Simulation summary

MACE-MPA-0+D3(BJ) (machine-learned potential) run on CuAuRe₂O₈ (space group I4̄) (remark: without LO-TO splitting) finished: top optical phonon = 928 cm-1
DFT (PBEsol) run on VSnS4, sheet finished: energy of formation = -0.6 eV/atom
r2SCAN meta-GGA run on GeSi₅N₈ (space group Pm), under uniaxial strain of -1% in the [010] direction (remark: doubtful) finished: mean electron mass = 0.46 m_e
PBE+D3(BJ) run on AlB₅As₆ (space group Amm2), under 2 GPa finished: lattice constant a = 6.653 Å, lattice constant b = 3.441 Å, lattice constant c = 18.29 Å, density = 4.208 g/cm³, mean distance to the nearest neighbour = 1.974 Å, shortest distance from As to its first shell of neighbours = 1.879 Å
LDA+U run on CdZnMn₄O₈ (space group F222) finished: mean electron mass = 1.02 m_e
CHGNet 0.3.0+D3(BJ) (machine-learned potential) run on nantokite (CuCl), (110)-plane biaxial strain: -1.5% finished: lowest optical phonon at the zone centre (negative if imaginary) = 154.4 cm⁻¹
LAK run on InGa₂Sb₃ (space group Cm) finished: theoretical band gap = 0.2 eV
r2SCAN meta-GGA run on Bi₃AsSeTe₅ (space group Cm) finished: mean electron mass = 0.15 m_e
optB88-vdW run on rock-salt KBr finished: theoretical smallest direct gap = 4.338 eV; vs experimental value: band gap = 7.4 eV
r2SCAN meta-GGA run on SnSi3 (space group P3m1), on the lattice of GeSi3 finished: density of states within about 0.2 eV of the Fermi level = 0.071 states/eV per atom
DFT (PBE) run on ScNbO₄ (space group P4̄m2) (remark: doubtful) finished: mean electron mass = 0.64 m_e
PET-OMat-S (machine-learned potential) run on Co5Ni3SiGe3 (space group P3m1) (remark: without LO-TO splitting) finished: top optical phonon = 338 cm-1